{"compound": "Si(100) 2×1 with each dimer OH-capped on one atom and H-capped on the other, the OH-capped atoms all on the same side of the row", "system": "etch step (*Si)2(*SiH)Si(OH) + HBr(g) → (*Si)2(*SiH)SiBr + H2O(g) (HBr replacing OH), A = 1.18 nm² per surface cell", "method": "r2SCAN+rVV10", "remark": "this method missed its lab check on barriers; a higher saddle may lie on the way; the saddle covers only a later part of the step", "activation barrier (from the start of the path) [eV]": 0.49, "transition-state energy (relative to the separated reactants) [eV]": -0.03, "overall barrier (largest rise from any state to a later one, desorption included) [eV]": 0.49}
{"compound": "low-cristobalite SiO2(101) carrying 4.9 single silanol (≡Si–OH) sites per nm²", "system": "etch step (*O)3Si(CF3) + HF(g) → (*O)3SiF + CHF3(g) (HF replacing CF3), 1.63 nm² slab model", "method": "HSE06-D3(BJ)//r2SCAN+rVV10", "remark": "r2SCAN+rVV10 missed its lab check on barriers", "activation barrier (from the adsorbed state) [eV]": 2.58, "transition-state energy (relative to the separated reactants) [eV]": 1.92, "reverse barrier (from the adsorbed products) [eV]": 3.94}